r2SCAN+rVV10 with HSE06 band edges run on Ru(0001) deposited on CaWO4(112) finished: Schottky barrier to the conduction band = 1.35 eV
r2SCAN with hybrid band edges run on SiGe covered by amorphous Zr0.8Hf0.2O2 (remark: a learned potential made the glass; this method failed its lab check) finished: band offset CBM(Zr0.8Hf0.2O2) − CBM(SiGe) = 1.478 eV, band offset VBM(SiGe) − VBM(Zr0.8Hf0.2O2) = 3.165 eV